Q: What does HSE give for Ga on Mg's site next to N on O's site in MgO (space group Fm-3m) (charge -1, spin 1/2, about C4v symmetry, nucleus: O with 5 Mg at 2.02 to 2.11 Å and 1 Ga at 2.22 Å, 2.22 Å from the atom with the most spin, mean of 4 alike) (remark: this charge is never the stable one)?
A: The ¹⁷O HFC principal value Aii (lowest in magnitude) is -93.2 MHz, the ¹⁷O A-tensor eigenvalue of intermediate magnitude is -93.4 MHz, the largest-magnitude principal value of the ¹⁷O hyperfine tensor is -120 MHz and the A_iso^core(¹⁷O) is 5.30 MHz.

Q: What does HSE give for Ir replacing Hf (Ir_Hf) in m-HfO2 (charge 0, spin 1/2, about C1 symmetry, nucleus: O with 1 Ir at 2.09 Å and 3 Hf at 2.17 to 2.29 Å, 2.09 Å from the atom with the most spin)?
A: The ¹⁷O HFC principal value Aii (lowest in magnitude) is -4.46 MHz, the ¹⁷O A-tensor eigenvalue of intermediate magnitude is -5.95 MHz, the largest-magnitude principal value of the ¹⁷O hyperfine tensor is -26.7 MHz and the A_iso^core(¹⁷O) is 4.50 MHz.